First-principles data

one-shot HSE06 on r2SCAN+rVV10 orbitals and geometries gives a freestanding ZrO₂ membrane with (001) faces and 6 cation layers, derived from the monoclinic P21/c polymorph (2×1 cell, bare, doped with 1 Al for Zr and 1 F for O per 54 Å² cell, dopants in the second cation layer) (remark: not checked against measurements) a solution energy per aluminium atom from corundum and HF, releasing monoclinic ZrO₂ and H₂O of -0.292 eV per Al.